Computed values

According to r2SCAN and HSE06, monoclinic Cu2Ge3O8 (space group No. 12) has a wavenumber ν̃ of the most intense IR line of 446 cm^-1, an intensity of the strongest IR band of 2636 km/mol, a total intensity of the IR-active modes of 8437 km/mol and a frequency of the highest polar LO mode of 749 cm^-1.
At the r2SCAN+rVV10 level, monoclinic PtGeO4 (space group No. 12) (for T = 600 K) shows a lattice thermal conductivity κL of an individual 100 nm crystallite along the a axis of 5.5 W/(m·K), a κL along b in a single 100 nm grain of 26 W/(m·K) and a phonon thermal conductivity in the c direction inside one 100 nm grain of 18 W/(m·K).